Calculated properties

r2SCAN meta-GGA run on MnNi4Zn3 (I4/mmm, tetragonal) finished: cell volume per atom = 12 Å³ per atom
r2SCAN meta-GGA run on LiCaPd (Pnma, orthorhombic) finished: cell volume per atom = 21 Å³ per atom
r2SCAN+rVV10 run on Cu3InTe4 (P-4m2, tetragonal) finished: cell volume per atom = 27 Å³ per atom
r2SCAN+rVV10 run on BaInAs (P4/nmm) finished: cell volume per atom = 34 Å³ per atom